cubic scandium(III) oxide, complex of interstitial H and F on the O site, charge -1, C1 symmetry, atom: the defect's H, with 4 Sc and 6 O as neighbours
functional: r2SCAN
on-site force constant (stiffest axis, with all other atoms held): 7.20 eV/Å²
on-site force constant (middle axis, with all other atoms held): 5.67 eV/Å²
on-site force constant (softest axis, with all other atoms held): 2.90 eV/Å²
harmonic zero-point energy with H less that with D: 63 meV

SiHMe3 adsorbed on α-cristobalite SiO2(101) with 4.9 F per nm², undissociated, 0.61 molecules/nm²
functional: r2SCAN+rVV10
remark: not checked against measurements
adsorption energy (negative if bound): -0.39 eV

titanium mononitride (space group Fm-3m), suspended (100)-oriented film, 2.96 nm in thickness,, decomposed using atomic-sphere projections, conduction along [011] at 300 K, film of 14 atomic planes
functional: r2SCAN
share of the ballistic conductance carried by surface states (over 75% of their weight within 5 Å of the surface): 2 %

O interstitial in 2:1:2 (In:Ga:Zn) amorphous In-Ga-Zn oxide, site hosting a peroxide anion at net defect charge 0, cation–O distances 1.95 Å (Zn) and 2.14 Å (In) for one atom, 2.17 and 2.34 Å (both In) for the other
functional: HSE06
remark: a learned potential made the glass; not checked against measurements, and a related check on crystals missed; the RPA puts such levels lower in energy; one site in one model
transition level below conduction band (0/-2): 0.64 eV

zinc-blende BP (space group F-43m), La on B's site, charge +1, 1 unpaired electron, La relaxed off the site, no free-carrier scattering, 1e20 defects/cm³
functional: HSE06 (partly with r2SCAN force constants) + T-matrix and Boltzmann transport
remark: the same calculation in r2SCAN missed its lab check on dopants that give free carriers; leaves out scattering by the defect's spin or reorientation; rough, as its electronic state depends on the k-points
mean phonon-defect scattering rate (1.5 THz): 52 ns⁻¹
mean phonon-defect scattering rate (2 THz): 43 ns⁻¹
mean phonon-defect scattering rate (3 THz): 170 ns⁻¹
mean phonon-defect scattering rate (4 THz): 64 ns⁻¹
mean phonon-defect scattering rate (6 THz): 120 ns⁻¹
mean phonon-defect scattering rate (8 THz): 170 ns⁻¹

the gas-phase silylation TaBr5 + Si2Cl6 → Ta(SiCl3)Br4 + SiBrCl3
functional: ωB97X-D3(BJ)
Si-Br distance (new bond in the second product): 2.18 Å
Si-Br Mayer bond order (new bond in the second product): 1.25
Hirshfeld charge on the Si in the second product: 0.32 e

wurtzite GaN (space group P63mc), Ge on Ga's site next to Li on Ga's site, charge +1, spin 1, about C1 symmetry, nucleus: Ga with 4 N at 1.93 to 1.95 Å, 3.88 Å from the atom with the most spin
functional: r2SCAN on HSE06 geometries
remark: the isotropic part lacks core polarization; in a test radical the isotropic part was over 25% off the all-electron value
isotropic ⁶⁹Ga hyperfine coupling a: -53.7 MHz
axial ⁶⁹Ga hyperfine coupling b (A∥ = a + 2b): 1.20 MHz

hydroxylated hexagonal La2O3(0001) at a coverage of 10.0 OH per nm², reaction O-H* + Hf(NMe2)4 → O-Hf(NMe2)3* + HNMe2 (first ligand exchange), periodic surface cell, 1.20 nm²
functional: HSE06-D3(BJ)//r2SCAN+rVV10
remark: r2SCAN+rVV10 missed its lab check on barriers; the path ends above the lowest product, and the step's own rise may be far lower
overall barrier (largest rise from any state to a later one, desorption included): 0.59 eV

HCOOH + Br → HCOO + HBr reaction with all species adsorbed on W(110)
functional: RPBE//rev-vdW-DF2
remark: not checked against measurements
reaction energy (each species adsorbed separately): 1.34 eV

GaAlSb2 (space group P-4m2), Hf on the Al site, ordered alloy, chemical potentials referenced to the elemental phases
functional: rev-vdW-DF2 with HSE06 band edges
remark: not checked against measurements
formation energy with Fermi level in mid gap: 1.57 eV
most stable charge with Fermi level in mid gap: 1 e

simulation model 2 of a non-crystalline SiO2 layer over non-crystalline InGaZnO4, Ga atom (bonded to 3 O at 1.82 to 1.89 Å and 1 N at 1.91 Å; bonded to the added N; 4.1 Å into the amorphous InGaZnO4 from the interface) at an O vacancy with added N (charge -1; 2.2 Å into the amorphous InGaZnO4 from the interface) in a stack
functional: PBEsol ΔSCF on HSE06 geometries
remark: atoms' shifts narrowly missed their lab check; one small model of the interface; includes a wider rearrangement of the stack
core-level Ga 2p binding-energy shift (relative to the same atom without the defect): -0.41 eV
initial-state part of the Ga 2p shift (relative to the same atom without the defect): -0.22 eV
final-state (screening) part of the Ga 2p shift (relative to the same atom without the defect): -0.19 eV

near-interface Ga dangling bond backed by three N, SiO2 on the polar faces of GaN, 0.7 Å into the GaN from interface 1, the Ga face, (0001), of GaN against SiO2, total charge 0, reaction: Ga• + NH3 → Ga-NH2 + H
functional: r2SCAN+rVV10 + transition-state theory with a kT/h prefactor
remark: one path at one site in one model; the released atom ends up bonded, not free; only one step of a longer route, starting from an intermediate; not checked against measurements
log10 of the zero-point-corrected forward rate per second (at 125 °C): -2.4
log10 of the zero-point-corrected forward rate per second (at 400 °C): 4.1
log10 of the zero-point-corrected reverse rate per second (at 125 °C): 9.6
log10 of the zero-point-corrected reverse rate per second (at 400 °C): 11.2

(110) surface of silicon with one F atop every top-layer Si atom, etch step (*Si)SiF3 + Br(g) → *Si• + SiBrF3(g) (Br• breaking the last Si-Si back bond; once the site has reacted with 2 F2), 1.25 nm^2 surface supercell
functional: HSE06-D3(BJ)//r2SCAN+rVV10 with a CCSD(T) cluster correction
remark: this method missed its lab check on barriers; a lower path may exist; semilocal DFT tends to lower or remove radicals' barriers; without the halogen atom's spin-orbit coupling
transition-state energy (relative to the separated reactants): 0.67 eV

S-for-Si substitution at the CSL interface of tetragonal MoSi2(110) and WC-type TaN(0001) (Ta-terminated), Γ = 1/0.71 atoms/nm², 4:9 interface supercell, twisted by 0.1°, TaN lattice strained 2.8% and 2.5%
functional: r2SCAN
remark: not checked against measurements; an idealized interface, with no sites tried inside the TaN; the host has moments that may be an artifact; the conductor would break within itself first
free-surface segregation energy from a substitutional site in bulk MoSi2 (negative if bound) (solute on the TaN fracture surface): -4.69 eV

Si2H6 on the Si-terminated (10-12) surface of TaSi2 precovered with 15.7 F/nm², cell cross-section 1.53 nm^2
functional: optB88-vdW//rev-vdW-DF2
remark: the same calculation in rev-vdW-DF2 missed its lab check on clean surfaces; the surface itself rearranges; the layer rearranges into a lower form than its reference; it may split as it lands; an adsorbate has partly split; the layer has a lower arrangement that the search missed; the search may have missed a lower arrangement of the layer; may include a further rebuilding of the surface; it binds differently on the clean surface
change in adsorption energy from the clean surface (positive if weaker): 0.62 eV

amorphous InGaZnO_x (In/Ga/Zn molar ratio 3/1/1), O atom (neighbours In at 2.11 Å (which has 5 O), In at 2.16 Å (5 O), In at 2.26 Å (5 O), In at 2.52 Å (6 O)), undefected host, quenched structure no. 8
functional: HSE06 ΔSCF on r2SCAN geometries
remark: not checked against measurements; a learned potential made the glass
core-level O 1s binding-energy shift (relative to its element's mean in the defect-free film): 0.01 eV